Computed values

Within HSE, near-interface C_O in an a-HfO₂/a-In₂O₃ stack (a-In₂O₃ side of interface 1, d = 2.3 Å) (remark: one site in one model; one charge is only metastable; the glass itself may hold the carrier; includes a wider rearrangement of the stack; a lower state of another sort isn't counted; an unsure charge correction; this method missed its lab check) is found to have a trap energy ET − EV for the +6/+4 transition, with respect to the a-In₂O₃ valence band of 2.71 eV.